DFT results

formula  case  theory  remark  transition level above valence band of amorphous InGa3Zn2O8 (+5/+3) [eV]
N_O defect near the interface between amorphous HfO₂ and the amorphous InGa₃Zn₂O₈ beneath it  0.6 Å into the amorphous InGa3Zn2O8 from interface 1  HSE06 hybrid DFT  one site in one model; the glass itself may hold the carrier; includes a wider rearrangement of the stack; an unsure charge correction; this method missed its lab check  2.35